Simulation summary

- orthorhombic CsMnN2 (#64): r²SCAN formation energy from the elements -0.36 eV per atom
- orthorhombic Sb2Te (#63): r2SCAN+rVV10 bare intraband plasma frequency ħω_p 7.77 eV, minimum Drude plasma frequency over polarization directions 6.87 eV, energy of the lowest-lying plasmon 5.45 eV, −Re(ε)/Im(ε) at a wavelength of 633 nm 2.6, solar absorptance αs (opaque) 11 %, luminous transmittance of a 10 nm thick film 20 %
- tetragonal BaNd2Mn2O7 (#139): r2SCAN+U L* 36, CIE a* 12, CIELAB b* 0.00, chroma in the CIE L*a*b* colour space 12
- La4PdZn3 (P4/mmm): r²SCAN shear modulus 20.0 GPa, tensile modulus 53.5 GPa, negative ratio of transverse to axial strain 0.34, calculated density 6.84 g/cm3, bulk modulus under hydrostatic loading 54.3 GPa, Ranganathan–Ostoja-Starzewski anisotropy index 0.26
- Sc3Hf2Al3 (Immm): r²SCAN plasma frequency ωp 3.10 eV, rms band velocity at the Fermi level 3.72 ×10⁵ m/s, electrical resistivity times electron MFP 19.9 ×10⁻¹⁶ Ω m², min. plasma freq. 1.20 eV, maximum Drude plasma frequency 3.81 eV, resistivity × MFP along the best axis 12.5 ×10⁻¹⁶ Ω m²
- orthorhombic Pt3Au5 (#65): r²SCAN interband imaginary permittivity ε″ at 3 eV 11, interband imaginary permittivity ε″ at 5 eV 5.2
- MgSn3Br2Cl6 (C2/m): r2SCAN+rVV10 shifted to the HSE06 gap principal refractive index at 589 nm (axis inclined 38° to c) 2.18, index of refraction along b at a wavelength of 589 nm 2.22, refractive index at 589 nm for light polarized at 35° to a 2.42
- monoclinic Ra2LaAg5S6 (#12): r2SCAN+rVV10 barycentre of the filled part of the S 3p band referenced to the valence band edge Ev -2.53 eV
- triclinic Ag2CoPdF6 (#2): r2SCAN+U formation energy from the elements -1.60 eV per atom
- orthorhombic Ba4AgAu3 (#25): r²SCAN elastic tensor component C11 46.0 GPa, elastic tensor component C12 28.9 GPa, elastic tensor component C13 18.7 GPa, elastic tensor component C22 45.1 GPa, elastic tensor component C23 24.5 GPa, elastic tensor component C33 41.7 GPa
- monoclinic SmMo2SbO9 (#15): HSE (remark: 4f levels left out) calculated band gap 4.26 eV
- rhombohedral In2GaCrO6 (#146): r2SCAN+U elastic tensor component C15 -11.0 GPa
- orthorhombic Rh3PdSn2 (#26): r²SCAN Vzz(Pd) -4.60 ×10²¹ V/m², EFG asymmetry parameter η at the Pd site 0.14, magnitude of e²qQ/h at the Pd site 73.4 MHz, highest zero-field quadrupole resonance frequency of the Pd nuclei 21.9 MHz
- tetragonal NaNpW2O8 (#82): r2SCAN+U calculated smallest direct gap 1.79 eV, calculated band gap with SOC 1.41 eV
- monoclinic LaRhAu2 (#15): r²SCAN (remark: elastically unstable) elastic tensor component C11 117 GPa, elastic tensor component C12 68.4 GPa, elastic tensor component C13 98.8 GPa, elastic tensor component C22 156 GPa, elastic tensor component C23 88.8 GPa, elastic tensor component C33 147 GPa
- orthorhombic BaTiOF4 (#57): r²SCAN Ba 5p PDOS per atom integrated over occupied states 6.0, barycentre of the filled part of the Ba 5p band referenced to the valence band edge Ev -9.39 eV, Ti 3d PDOS per atom integrated over occupied states 1.8, barycentre of the filled part of the Ti 3d band referenced to the valence band edge Ev -3.14 eV, O 2p PDOS per atom integrated over occupied states 4.9, barycentre of the filled part of the O 2p band referenced to the valence band edge Ev -1.52 eV